{"formula": "a free-standing (0001) film of 7 cation layers cut from wurtzite (P63mc) ZnO", "case": "2×2 cell, with 2 × (OH⁻ added on the positive face and H⁺ added on the negative face), doped with 1 Ga for Zn and 1 N for O per 36 Å² cell, dopants in the middle layers", "xc": "r2SCAN+rVV10", "remark": "not checked against measurements", "average effective coordination number of Ga": 3.9, "mean Ga bond distance [Å]": 1.889, "⟨q_Bader⟩ of Ga [e]": 1.78, "mean cation coordination number of N": 4, "mean N bond distance [Å]": 1.920, "⟨q_Bader⟩ of N [e]": -1.53}